Calculated properties

Task: estimate the PBEsol result for the (110) surface of PdAu2Sn4 in C2/m (3.9 Å film).
Answer: surface energy 0.79 J/m²

Task: estimate the PBEsol result for the (11-20) face of ZnSe in R3m (8.0 Å thick film).
Answer: ionization potential 5.82 eV
When ZnSe (phase not stated) is measured, the ionisation energy is 6.82 eV (photothreshold).

Q: What does HSE06 give for SrRuAgP in P4/nmm (remark: doubtful: it includes the strain energy of another functional's geometry)?
A: The formation energy from the elements is -0.73 eV/atom.

Q: What does r2SCAN+D3(BJ)-ATM give for a neutral Hf vacancy in HfMoO4 in Cmmm (24-atom cell)?
A: The degree of spin polarisation around E_F is 97.13 %, the total magnetization of the cell is 4 μB and the largest local spin magnetic moment μ_spin is 0.698 μB.